Calculated properties

r²SCAN+rVV10 predicts that a neutral missing S atom (v_{S}) in orthorhombic O7STe2 (space group Pmn21) (S-rich limit) has a formation energy of 7.23 eV.